Computed values

1. Nb-Sn compound NbSn (P213, cubic): r²SCAN+rVV10 (remark: doubtful: it includes the strain energy of another functional's geometry) formation enthalpy -0.15 eV atom⁻¹
2. Sc-Pd-In compound Sc4Pd3In (R-3m, rhombohedral): AM05 (remark: doubtful: it includes the strain energy of another functional's geometry) formation enthalpy -0.75 eV atom⁻¹
3. SrVFeP2 (strontium vanadium iron phosphide) (I-4m2, tetragonal): HSE06 (remark: doubtful: it includes the strain energy of another functional's geometry) formation enthalpy -0.95 eV atom⁻¹
4. DyFe3B2 (P6/mmm): PBEsol formation enthalpy -0.45 eV atom⁻¹